Task: estimate the one-shot HSE06 on r2SCAN+rVV10 orbitals and geometries result for a free-standing (111) slab of monoclinic (P21/c) HfO2 with 5 cation layers (with 4 H2O taken up on each face per 49 Å² cell) (remark: the same calculation in r2SCAN+rVV10 missed its lab check).
Answer: E_surf (mean of both faces, relative to the crystal and free H2O at 0 K) -0.06 J m-2 and total-energy change on adsorption per H2O added to the pristine slab (negative if stabilizing) -1.073 eV

Task: estimate the LDA on r2SCAN+rVV10 geometries result for a free-standing (111) slab of monoclinic (P21/c) Hf0.5Zr0.5O2 with 5 cation layers (Hf and Zr in alternate planes, with 5 H2O taken up on each face per 49 Å² cell) (remark: the same calculation in r2SCAN+rVV10 missed its lab check).
Answer: E_surf (mean of both faces, relative to the crystal and free H2O at 0 K) -0.95 J m-2 and total-energy change on adsorption per H2O added to the pristine slab (negative if stabilizing) -1.547 eV

Task: estimate the one-shot HSE06 on r2SCAN+rVV10 orbitals and geometries result for a free-standing (110) slab of monoclinic (P21/c) ZrO2 with 8 cation layers (with 3 × (O replaced by 2 F) on each face per 39 Å² cell) (remark: not checked against measurements).
Answer: E_surf (mean of both faces, relative to the crystal and free HF and H2O at 0 K) -0.75 J m-2, energy with respect to the bulk monoclinic (P21/c) phase and isolated HF and H2O molecules at 0 K -224.5 meV per cation, substitution energy per O replaced with 2 F, relative to the clean slab, with HF as reactant and H2O as by-product (negative if exothermic) -1.699 eV and ionisation energy minus that of the adsorbate-free film (taken from the bulk valence band edge, mean of both sides) 3.64 eV